Calculated properties

crystal  symmetry  system  theory  remark  substitution energy [eV]
tetragonal Sn3Si5Ge8  I-4  In_Si defect (site 2 of 3), 1 out of 10  optPBE-vdW  doubtful: it includes the strain energy of another functional's geometry  0.42
monoclinic In4Ga4SeTe7  Pm  Si_Ga defect (site 2 of 4), 1 out of 8  vdW-DF3-opt2  doubtful: it includes the strain energy of another functional's geometry  1.41
orthorhombic ZnP2O4H4  Pmma  Cl_O defect (2-fold site), 1 out of 16  rVV10  -  4.19
SrZn5  P6/mmm  In substituting for Zn (6-fold site), 1 in 30  DFT (PBEsol)  -  0.26
orthorhombic In3AlAs2Sb2  Amm2  Ge_In defect (site 2 of 2), 1 out of 12  HSE06 hybrid DFT  doubtful: it includes the strain energy of another functional's geometry  1.27
KZrSe2F  P21/m  I substituting for Se (5-fold site), 1 in 16  r2SCAN+SOC  -  0.44
orthorhombic Ca2NbNi3As4  C222  Pb_As defect (site 3 of 3), 1 out of 12  PET-OMAD-S (machine-learned potential)  -  2.10
rhombohedral NbWS4  R3m  Se_S defect (site 3 of 8), 1 out of 24  rVV10  doubtful: it relaxed to a cell whose proportions differ from the given one's by over 8%  0.64